B2C8CuN8 in C2/m
functional: r2SCAN+rVV10
calculated monolayer band gap: 1.60 eV
calculated smallest vertical gap between same-spin bands of the free-standing layer: 1.61 eV

Rb2PtCl6 in Fm-3m, interstitial Pt, in the growth that favours it most
functional: r2SCAN+rVV10 with HSE06 band edges
remark: further charges may be stable
defect formation energy at the valence band maximum (q = +4): -1.42 eV
defect formation energy at the valence band maximum (q = +3): -1.20 eV
defect formation energy at the valence band maximum (q = +2): -1.10 eV
defect formation energy at the valence band maximum (q = +1): 0.34 eV
defect formation energy at the valence band maximum (q = 0): 2.05 eV
defect formation energy at the valence band maximum (q = -1): 4.45 eV

CuP10 in P-1, hydrogen at an interstitial site (H_i), growth conditions most conducive to defect formation
functional: r2SCAN+rVV10 with HSE06 band edges
formation energy with the Fermi level at midgap: 1.44 eV

Bi12SiO20 in I23, neutral Si vacancy, Si-rich
functional: r2SCAN meta-GGA
E_form: 11.26 eV

(101)-oriented BaMn2P2 surface in I4/mmm, top layer a half-occupied layer of Ba, then Mn
functional: r2SCAN meta-GGA
surface energy σ: 0.98 J/m²

Ca5O6Sr in C2/m
functional: r2SCAN with HSE06 band edges
remark: only lower bounds
p-type doping limit above the VBM: 0.06 eV
n-type Fermi-level limit below the conduction band edge: 0.01 eV

GaN, Mo migration by the interstitial mechanism, wurtzite, charge +3, unpaired electrons: 3
functional: RPA+ on HSE06's orbitals
remark: If the spin changes on the way, to 1 unpaired electrons, the barrier in r2SCAN could be as low as 1.70 eV; If the spin changes on the way, to 1 unpaired electrons, the barrier in HSE06 could be as low as 1.93 eV; this method missed its lab check
migration energy barrier Em within the (0 0 1) plane: 2.14 eV

alpha-quartz SiO2 in P3221, C on Si's site next to Mg on Si's site
functional: HSE06 hybrid DFT
remark: C_Si–Mg_Si can rearrange into a lower defect; the host may rearrange around Mg_Si(0)
binding energy (neutral pair from neutral constituents, energy cost of separating the pair): 1.53 eV

4H-CSi, complex of hydrogen at an interstitial site and a scandium dopant on a silicon site (H_i–Sc_Si)
functional: HSE06 hybrid DFT
ε(0/-2) − Ev: 2.61 eV
Ec − ε(0/-2): 0.53 eV

(010)-oriented MoO6PTl surface in Fddd, top layer 2 O, then 4 O
functional: r2SCAN meta-GGA
calculated E_gap at the surface: 2.79 eV

(101)-oriented SeTi surface in Pnma, top layer Se, then Ti2Se
functional: r2SCAN meta-GGA
work function: 3.90 eV

(10-14)-oriented LaNiP surface in P63/mmc, top layer NiP, then 2 La
functional: r2SCAN meta-GGA
outward displacement of the outermost P atoms relative to the slab centre: -0.24 Å
outward displacement of the outermost Ni atoms relative to the slab centre: -0.39 Å

(100)-oriented Ho3N4OP surface in I4/mcm, top layer Ho, then 2 N
functional: r2SCAN meta-GGA
remark: The ionisation energy lies outside the usual range, so it may be wrong
surface energy σ: 1.91 J/m²

C10H8CdN6S2 in Cmce, hydrogen monovacancy (V_H), Wyckoff site 16g, x = 0.11, y = 0.2, z = 0.06
functional: HSE06 hybrid DFT
ε(+1/-1) − Ev: 1.71 eV
Ec − ε(+1/-1): 1.45 eV

CoMnTe in Cmcm
functional: r2SCAN+rVV10
exfoliation energy (E_exf): 23.9 meV/Å²
energy of exfoliation: 53 meV/atom
N(EF) of the monolayer: 0.47 per eV per atom
vacuum level difference between the two sides of the monolayer: 0.01 eV
monolayer total magnetic moment: 0.04 μB per formula unit

(1-10)-oriented C18H20N4NiO6 surface in P-1, top layer H (out of H2O), then H, a half-occupied layer of C, C, H (out of CH), C, H, C (out of CH), H, a half-occupied layer of C, CO, H, HO (out of H2O) and N
functional: r2SCAN+rVV10
outward displacement of the outermost H atoms relative to the slab centre: -0.04 Å